Calculated properties

GGA-PBEsol run on Sr3Ca3SnSi2 (P-62c) finished: excess enthalpy over a mechanical mixture of P-62m SrCaSn and P-62m SrCaSi = 8.389 meV atom⁻¹